Simulation summary

CF₂ adsorbed on a bare amorphous InGaZnO₄ slab, molecularly adsorbed at 0.86 per nm² by r²SCAN+rVV10 (remark: one small patch, and a learned potential made the glass; at best metastable, as a reacted form is lower in r2SCAN+rVV10; a bond of the surface opens) -> shortest bond from adsorbate C to surface Ga 2.02 Å, shortest bond from adsorbate C to surface O 1.35 Å, largest change in C-F bond length on adsorption 0.106 Å
MgCp2 adsorbed on bare β-Ga2O3(010), molecularly adsorbed at 0.73 per nm² by r²SCAN+rVV10 (remark: partly dissociated, with a bond stretched by over 18%; the surface is metastable, as it has a lower form) -> shortest bond from adsorbate C to surface Ga 2.06 Å, shortest bond from adsorbate Mg to surface O 1.92 Å, largest change in Mg-C bond length on adsorption 1.250 Å, largest change in C-C bond length on adsorption -0.047 Å, largest change in C-H bond length on adsorption 0.011 Å
AlMe3 adsorbed on GaN(0001), with H on three in four of the top Ga atoms, molecularly adsorbed at 0.95 per nm² by r²SCAN+rVV10 (remark: the slab has an unscreened polarization field; a bond of the surface opens) -> shortest bond from adsorbate C to surface Ga 2.21 Å, shortest bond from adsorbate Al to surface H 1.71 Å, largest change in Al-C bond length on adsorption 0.085 Å